DFT results

Calculations on copper cobalt selenide (CuCo₂Se₄) [C2/m, #12] with DFT-r2SCAN yield an average partial charge on copper by Bader partitioning of 0.54 e, an average partial charge on cobalt by Bader partitioning of 0.56 e and an average partial charge on selenium by Bader partitioning of -0.41 e. Calculations on Cs3K3MgF8 [R-3m] with DFT-r2SCAN yield an electron effective mass for density of states calculations of 0.72 mₑ, a conduction-band effective DOS at room temperature of 1.5e+19 per cm³, a ΔE to next CB of 1.56 eV, a m_h* of 5.0 mₑ, a hole DOS mass m_dh of 10 mₑ and an effective density of states in the valence band at room temperature of 8.2e+20 per cm³.